First-principles data

According to HSE06, CaIrCuZn [R3m, No. 160] has a lowest optical phonon frequency at Γ (imaginary shown as negative) of 86.93 1/cm.